HSE06 (partly with r2SCAN force constants) + T-matrix and Boltzmann transport gives Y_C in cubic carbon in Fd-3m, no. 227 (charge -1, no free-carrier scattering, 1e20 defects/cm³) (remark: the same calculation in r2SCAN missed its lab check on dopants that give free carriers; from a small supercell, whose images affect the defect strongly) a reduction of the lattice thermal conductivity at 300 K of 84 % and an added thermal resistivity at 300 K of 2.0 m K/kW.

r2SCAN + T-matrix and Boltzmann transport gives O_i in zincblende Ge0.5Si0.5 in F-43m, no. 216 (ordered model, neutral, 1e20 defects/cm³) (remark: this method missed its lab check; the real, disordered material conducts heat much less well; rough, as an atom is too loosely held to be harmonic) a reduction of the lattice thermal conductivity at 300 K of 50 % and an added thermal resistivity at 300 K of 7.8 m K/kW.

HSE06 (partly with r2SCAN force constants) + T-matrix and Boltzmann transport predicts that W_C in 4H-carborundum in P63mc, no. 186 (4H polytype, hexagonal (h) C site, neutral, W relaxed off the site, like an interstitial beside a vacancy, 1e20 defects/cm³, averaged over directions) (remark: the same calculation in r2SCAN missed its lab check; from a small supercell, whose images affect the defect strongly) has a reduction of the lattice thermal conductivity at 300 K of 78 % and an added thermal resistivity at 300 K of 7.4 m K/kW.

HSE06 (partly with r2SCAN force constants) + T-matrix and Boltzmann transport predicts that Pb on Ge's site in diamond-cubic Ge in Fd-3m (neutral, 1e20 defects/cm³) (remark: the same calculation in r2SCAN missed its lab check) has a reduction of the lattice thermal conductivity at 300 K of 41 % and an added thermal resistivity at 300 K of 11 m K/kW.